DFT results

At the r2SCAN+rVV10//rev-vdW-DF2 level, the reaction BH3* + I* → BH2* + HI* on Mo(321) (remark: the same calculation in rev-vdW-DF2 missed its lab check) shows an activation energy Ea (reference: reactants adsorbed separately) of 2.80 eV.
At the rev-vdW-DF2 level, the reaction Ru(C2H5)Cp(CO)2* + H* → Ru(C2H5)(CO)2* + CpH* on Ru(10-15) (remark: this method missed its lab check; only an estimate, as no saddle converged) shows an activation energy Ea (reference: reactants adsorbed separately) of 1.73 eV.